Simulation summary

orthorhombic ReLaSi2 in Cmcm, orthorhombic / HSE12s / cell volume per atom 19.3 Å3/atom
monoclinic Hg3PbMg2Se3Te3 in Cm, monoclinic / r2SCAN meta-GGA / formation energy per atom -0.62 eV per atom
tetragonal LaPbS2F in P4/nmm, tetragonal, lattice parameters set to BaLaS2F values / HISS+SOC / calculated band gap 1.30 eV
tetragonal Al3Fe2Mn in P4/mmm, tetragonal, pressurized to 8 GPa / DFT (PBEsol) / total magnetic moment per atom 0.52 μB/atom
monoclinic Sn5SSeTe3 in Cm, monoclinic, lattice parameters set to Ge5SSeTe3 values / DFT (PBEsol) / softest optical mode frequency at q = 0 (negative if unstable) 55.29 cm-1
tetragonal CuAl3Co6W2 in I4mm, tetragonal / DFT (PBEsol) / volumetric mass density 10.30 g/cc / mean NN distance 2.451 angstrom / lattice parameter a 3.845 angstrom / lattice parameter c 18.89 angstrom / average distance d_avg from Al to the 8 nearest atoms 2.433 angstrom / average distance d_avg from Cu to the 8 nearest atoms 2.449 angstrom
hexagonal Ge3C in P63mc, hexagonal / DFT (PBEsol) (remark: without LO-TO splitting) / maximum zone-center phonon frequency (no LO-TO splitting) 615 cm-1
orthorhombic Rh2TiGe2 in Fmmm, orthorhombic / TM / N(E) within ~0.4 eV of E_F 0.644 states/eV per atom